Computed values

When P vacancy in AgP15 (space group P-1) (site 2i at 0.37 0.55 0.63) is calculated with DD-RSH-CAM (remark: further charges may be stable), the E(1-/1+) - E_VBM is 1.13 eV and the E_CBM - E(1-/1+) is 0.54 eV. When Al at the Be position in monoclinic LiBeN (lithium beryllium nitride) (space group P2_1/c) is calculated with DD-RSH-CAM, the E(0/1+) - E_VBM is 3.56 eV, the donor ionization energy (0/1+) is 1.40 eV, the acceptor ionization energy (1-/0) is 3.96 eV and the E_CBM - E(1-/0) is 1.00 eV.